Calculated properties

DFT-r2SCAN gives GeSi$_{4}$Se$_{4}$S$_{2}$ [I-4m2] a magnetization M of 0.0 Bohr magnetons per atom.
DFT-r2SCAN gives TiCuAu$_{3}$ [Cm] (remark: the magnetic order is undecided) a magnetization M of 0.0 Bohr magnetons per atom.
DFT-r2SCAN gives Pa5Ni4In [P4/m] a current spin polarisation (positive for majority spin) of 0.00 %, a ħω_p (minimum over directions) of 2.28 eV, a maximum plasma frequency over all directions of 3.91 eV, a ρ$_{0λ}$ of 16.3 10⁻¹⁶ Ω m², a best-axis ρλ product of 10.2 10⁻¹⁶ Ω m² and a resistivity × electron MFP, worst axis of 23.2 10⁻¹⁶ Ω m².
r2SCAN+U+rVV10 predicts that YCuO3 [Pnma] has a calculated density of 5.96 g/cm³ and an E$_{hull}$ (compound itself excluded from the hull) of 61 meV/atom.
an independent-particle absorption spectrum (r2SCAN, shifted to HSE06's gap) predicts that germanium diselenide [P4$_{2}$/nmc] has a calculated absorption onset offset E$_{onset}$ − E$_{g}$ of 0.20 eV, an optical birefringence at 589 nm of 0.327 and a 589 nm refractive index of 2.91. Experimentally, GeSe2 (phase not stated) has a refractive index of 2.83 (at 589 nm, middle principal value).
a fit to the RPA's screening (on r2SCAN's bands) predicts that Mg$_{5}$Al$_{6}$O$_{14}$ [P-1] has a screening parameter of 1.45 Å⁻¹.
DFT-HSE06 gives SnSi$_{4}$Se$_{6}$S$_{4}$ [I-4] an E$_{f}$ of -0.6 eV atom⁻¹.
DFT-r2SCAN gives CaZn$_{2}$As$_{2}$ [P-3m1] an E$_{f}$ of -0.8 eV atom⁻¹.
Meep, on PBEsol gives Bi$_{3}$Rh$_{3}$O$_{11}$ [Pn-3] (gap: HSE06, wavelength: 248, period: 100, width: 30, height: 150) an ER of the wire-grid polarizer (WGP) at 248 nm of 43.7 dB and a wire-grid polarizer transmittance at 248 nm of 40 %.
DFT-r2SCAN predicts that Co$_{4}$Be$_{3}$Si [Im-3m] has a calculated energy band gap of 0.0 eV.
DFT-r2SCAN predicts that Ni$_{2}$PdSn$_{4}$ [C2/m] has a bulk modulus K of 110 GPa.
r2SCAN+rVV10 gives a Tl$_{4}$CaTe$_{3}$(110) slab [I4/mcm] an E$_{surf}$ of 0.4 J m-2.
DFT-HSE06 predicts that Mg$_{3}$In$_{2}$GaAs$_{3}$Se$_{3}$ [P3m1] has a calculated min. direct gap of 0.41 eV, a calculated density of 4.33 g/cm³ and an E$_{hull}$ (compound itself excluded from the hull) of 50 meV/atom.
r2SCANh gives Mo$_{2}$Si$_{2}$O$_{7}$ [P-31m] a magnetization M of 0.0 Bohr magnetons per atom.
DFT-HSE06 gives Ca$_{2}$LuTaN$_{4}$ [P2/c] an E$_{f}$ of -1.4 eV atom⁻¹.
HSE06 with independent particles gives wurtzite zinc sulfide (wavelength: 193) a linear absorption coefficient at a wavelength of 193 nm from HSE06 hybrid-functional bands of 91.00 per μm, an independent-particle optical dielectric constant from the HSE06 band structure of 4.93 and an Abbe number ν$_{d}$ calculated with HSE06 bands of 20.4. In the lab, ZnS (phase not stated) shows an electronic permittivity of 5.17.
DFT-r2SCAN predicts that Nb$_{5}$C$_{4}$O [R-3m] has a calculated density of 7.74 g/cm³, an E$_{hull}$ (compound itself excluded from the hull) of 117 meV/atom, a cohesive energy E$_{c}$ of 7.43 eV atom⁻¹ and a total density of states (TDOS) at E$_{F}$ of 0.47 per eV per atom.
DFT-PBEsol predicts that Fe$_{2}$Al$_{2}$SiB$_{6}$ [Cmmm] has an E$_{f}$ of -0.1 eV atom⁻¹.
DFT-r2SCAN predicts that scandium monosulfide [P-6m2] has a magnetization M of 0.0 Bohr magnetons per atom.
Meep, on r2SCAN with the gap of HSE06 gives KLaSn$_{3}$Se$_{5}$ [R3m] an ER of the wire-grid polarizer (WGP) at 365 nm of 42.0 dB and a wire-grid polarizer transmittance at 365 nm of 62 %.
DFT-r2SCAN predicts that MnOs$_{8}$Cu [P-3m1] has a largest local moment of 3.62 μB, a volume magnetization μ$_{0M}$ of 0.00 T, an abs(P(E$_{F}$)) of 0.00 % and an energy of the lowest non-ferromagnetic order relative to the ferromagnetic state of -248 meV per magnetic atom.
r2SCAN+rVV10 gives K15Bi17O32 [C2] a magnetization M of 0.0 Bohr magnetons per atom.
r2SCAN+rVV10 gives silver tricyanomethanide [Ima2] a calculated density of 2.77 g/cm³, an E$_{hull}$ (compound itself excluded from the hull) of 525 meV/atom and a cohesive energy E$_{c}$ of 5.54 eV atom⁻¹.
DFT-PBEsol predicts that orthorhombic Ca2AgN [Cmcm] has a magnetization M of 0.0 Bohr magnetons per atom.
DFT-r2SCAN gives AgRuO4 [I41/a] an E$_{f}$ of -0.7 eV atom⁻¹.
DFT-HSE06 predicts that silicon diselenide [I-42d] has a calculated energy band gap of 3.3 eV. When SiSe2 (phase not stated) is measured, the band gap is 2.4 eV.
r2SCAN+rVV10 predicts that CaSbS2F [Pca21] has a bulk modulus K of 32 GPa.
DFT-r2SCAN predicts that a Sc$_{3}$ZnAl$_{7}$Ge(113) slab [Pmmm] has an E$_{surf}$ of 1.2 J m-2.
DFT-r2SCAN predicts that MgSc$_{2}$Zr$_{2}$N$_{5}$ [Immm] has a G of 169 GPa and a Young's modulus E of 404 GPa.
r2SCAN+rVV10 gives Si$_{2}$Te [Cmcm] an average volume per atom of 26 Å³ per atom.
DFT-r2SCAN predicts that SrCdO2 [Pnma] has a bulk modulus K of 105 GPa.
DFT-r2SCAN predicts that CoNi$_{3}$Be$_{5}$ [Cmmm] has a G of 134 GPa and a Young's modulus E of 327 GPa.